ωB97X-D3(BJ) gives gaseous SiH2(SMe2) (name: (dimethyl sulfide)dihydridosilicon) a Hirshfeld charge of the silicon atom of -0.09 e, a Hirshfeld atomic charge of each terminal H bound to the Si centre of -0.12 e and a Hirshfeld charge on the dimethyl sulfide ligand of 0.32 e. HSE06 ΔSCF predicts that an O atom (bonded to 2 Ga at 1.86 to 1.98 Å and 1 In at 2.22 Å; 2.5 Å from the defect's centre; 2.4 Å into the amorphous InGa3Zn2O8 from the interface) at an O vacancy (charge +2; 2.5 Å into the amorphous InGa3Zn2O8 from the interface) in a stack of amorphous HfO₂ film on amorphous InGa₃Zn₂O₈ (remark: atoms' shifts narrowly missed their lab check; one small model of the interface; includes a wider rearrangement of the stack) has a change in the same atom's O 1s binding energy on introducing the defect of 0.59 eV.